| compound | space group | case | method | remark | result |
|---|---|---|---|---|---|
| intermetallic LaMg₃Ag₄ | R3̄m | - | r²SCAN | - | absorption cross section per unit volume of a small sphere in water from 400 to 700 nm 21 μm²/μm³; absorption cross section per unit volume of a small sphere in water from 700 to 1350 nm 4.1 μm²/μm³ |
| CePtSbH | P3m1 | - | r²SCAN | - | Ce-projected spin moment magnitude from a calculation with spin-orbit coupling 0.93 μB |
| Na₂Cu₂TeO₆ | C2/m | - | r2SCAN+U | - | shortest Te–O distance 1.92 Å; shortest Cu–O distance 1.98 Å; shortest Na–O distance 2.30 Å |
| K2B2S5 | Pnma | - | r2SCAN+rVV10 shifted to the HSE06 gap | - | refractive index in the long-wavelength limit 1.94; ε_∞ 3.77; refractive index at 589 nm 2.01; optical birefringence (λ → ∞) 0.421; birefringence at 589 nm 0.482; Abbe number 19 |
| BaNiIrGe₂ (barium nickel iridium germanide) | I4̄m2 | - | r²SCAN | - | density of states at the Fermi level with spin-orbit coupling 0.48 per eV per atom |
| C13H16Ru | P-1 | - | r2SCAN+rVV10 | - | ΔE(VB1–VB2) 0.00 eV |
| intermetallic Ca₆Mg₂In | P3̄m1 | - | r²SCAN | - | calculated E_gap 0.00 eV |
| La3Ni4Ga7 | C2/m | - | r²SCAN | - | 450 nm reflectance 53 %; 550 nm reflectance 56 %; 633 nm reflectance 61 %; 650 nm reflectance 61 % |
| K3Bi2PaO9 | P-3m1 | - | HSE | - | calculated E_g^dir 1.24 eV; calculated band gap including spin-orbit coupling 1.00 eV; calculated lowest direct bandgap including spin-orbit interaction 1.00 eV |
| intermetallic Y₂PdPt₄Al₃ | P4̄m2 | - | r²SCAN | - | density 10.4 g cm⁻³ |
| K₂SrAsS₄ | P1 | - | HSE | - | calculated E_gap 2.64 eV |
| C₁₃H₁₇NO₃SSe₂ | P1̄ | - | r2SCAN+rVV10 | - | V/N 9.8 Å³ per atom |
| intermetallic TaCo₄Cu | F4̄3m | - | r²SCAN | - | modulus of elasticity in shear 61.8 GPa; Young's modulus 168 GPa; Poisson's ratio 0.36; density 11 g cm⁻³; bulk modulus −V(∂P/∂V) 202 GPa; universal anisotropy index (5G_V/G_R + K_V/K_R − 6) 0.34 |
| Ba2ZnBi5 | I4mm | - | r2SCAN+rVV10 | - | Ba 5d PDOS at E_F (states/eV/Ba atom) 0.28; Zn 3d PDOS at E_F (states/eV/Zn atom) 0.008; Bi 6s PDOS at E_F (states/eV/Bi atom) 0.029; Bi 6p PDOS at E_F (states/eV/Bi atom) 0.49 |
| Y3P2S | P-3m1 | - | r²SCAN | - | plasma energy 4.15 eV; rms band velocity at the Fermi level 8.11 ×10⁵ m/s; ρ·λ 23.8 ×10⁻¹⁶ Ω m²; smallest intraband plasma frequency 3.45 eV; maximum plasma frequency 4.46 eV; ρ × λ (best axis) 20.8 ×10⁻¹⁶ Ω m² |
| intermetallic Ni₄Rh₃Ir | C2/m | iridium-193 Mössbauer spectra | r²SCAN | - | δ(Ir) relative to metallic Ir 0.67 mm/s |
| InSbTe4 | C2/m | - | r2SCAN+rVV10 | - | elastic modulus c11 82.5 GPa; elastic modulus c12 58.7 GPa; elastic modulus c13 23.6 GPa; elastic modulus c22 90.5 GPa; elastic modulus c23 26.0 GPa; elastic modulus c33 55.3 GPa |
| YMnAl5 | P4/mmm | - | r²SCAN | - | elastic modulus c11 169 GPa; elastic modulus c12 11.9 GPa; elastic modulus c13 49.3 GPa; elastic modulus c33 164 GPa; elastic modulus c44 68.7 GPa; elastic modulus c66 55.3 GPa |
| intermetallic Ag₄Zn₄Ga | I4/mmm | - | r²SCAN | - | Ag 4d orbital occupancy per atom 9.8; occupied Ag 4d band centre relative to E_F -5.48 eV; Zn 3d orbital occupancy per atom 10; occupied Zn 3d band centre relative to E_F -7.89 eV; Ga 4s orbital occupancy per atom 1.5; occupied Ga 4s band centre relative to E_F -6.56 eV |
| Mg2TcGa3 | R-3m | - | r²SCAN | - | Tc quadrupolar coupling constant C_Q (absolute value) 6.84 MHz; highest NQR transition frequency for Tc 1.14 MHz; principal component of the electric field gradient at the gallium site -14.4 ×10²¹ V/m²; electric field gradient asymmetry η at the gallium nucleus 0.13; Ga quadrupolar coupling constant C_Q (absolute value) 59.4 MHz; highest NQR transition frequency for Ga 29.8 MHz |
| Cs₂Mg₃GeAs₄ | C222 | - | HSE | - | calculated E_g^dir 1.42 eV; calculated band gap including spin-orbit coupling 1.36 eV |
| intermetallic La₃Ni₃Cu | Cmcm | - | r²SCAN | - | principal component of the electric field gradient at the copper site -6.73 ×10²¹ V/m²; electric field gradient asymmetry η at the copper nucleus 0.91; Cu quadrupolar coupling constant C_Q (absolute value) 35.8 MHz; highest NQR transition frequency for Cu 20.2 MHz |
| Rb₃MoH₇ (rubidium molybdenum hydride) | Fmm2 | - | r²SCAN | - | convex hull distance ΔE_hull 33 meV per atom; cohesive energy 2.41 eV/atom; density 3.24 g cm⁻³ |
| intermetallic SrCu₅Ga₂ | Immm | - | r²SCAN | - | Cu 3d orbital occupancy per atom 9.8; occupied Cu 3d band centre relative to E_F -3.03 eV; Ga 4s orbital occupancy per atom 1.5; occupied Ga 4s band centre relative to E_F -6.40 eV; Ga 4p orbital occupancy per atom 2.8; occupied Ga 4p band centre relative to E_F -2.67 eV |
| SrMnO₃ (strontium manganese oxide) | C2/m | - | r2SCAN+U | - | principal component of the electric field gradient at the strontium site 4.62 ×10²¹ V/m²; electric field gradient asymmetry η at the strontium nucleus 0.34; Sr quadrupolar coupling constant C_Q (absolute value) 34.1 MHz; highest NQR transition frequency for Sr 5.63 MHz |
| KTlCuBr6 | P1 | - | r2SCAN+rVV10 | - | V/N 32.0 Å³ per atom |
| TbHoO₂Br₂ | P4mm | - | r2SCAN+rVV10 shifted to the HSE06 gap | 4f levels left out | lowest photon energy with direct absorption coefficient α_dir ≥ 1 μm⁻¹ 6.06 eV; calculated optical absorption onset relative to E_g 0.49 eV; lowest photon energy with direct absorption coefficient α_dir ≥ 10 μm⁻¹ 6.50 eV; direct-transition absorption coefficient α(589 nm) 0.00 per μm; ideal solar cell efficiency η (thickness L = 0.5 μm, direct absorption) 0.0 % |
| CaNi4Ir2 | I4/mmm | - | r²SCAN | - | E_f -0.13 eV/atom |
| Ce₃Cd₂As₆ (cerium cadmium arsenide) | P1̄ | - | r²SCAN | - | total magnetic moment per atom 0.27 Bohr magnetons per atom |
| Tl₃CeY₂Te₆ (thallium cerium yttrium telluride) | C2/m | - | r2SCAN+rVV10 | - | out-of-plane hole effective mass (⊥ ab) 0.41 m_0; m_h* along a 0.64 m_0; b-axis hole effective mass 0.64 m_0 |
| spinel Ho₂CdS₄ | - | - | r2SCAN+rVV10 | - | electron DOS effective mass 0.26 m_0; effective conduction band density of states (300 K) 3.3e+18 cm^-3; splitting between the lowest and second-lowest conduction bands 1.12 eV; effective mass (holes) 1.0 m_0; density-of-states mass m_d* for holes 2.6 m_0; 300 K effective density of valence-band states N_V 1e+20 cm^-3 |
| Li₂MnV(PO₄)₂F₂ | P1̄ | - | r2SCAN+U | - | Mn 3d orbital occupancy per atom 4.8; mean energy of the filled manganese 3d states measured from the valence band edge -4.45 eV; V 3d orbital occupancy per atom 3.0; mean energy of the filled vanadium 3d states measured from the valence band edge -2.46 eV; P 3p orbital occupancy per atom 1.0; mean energy of the filled phosphorus 3p states measured from the valence band edge -6.74 eV |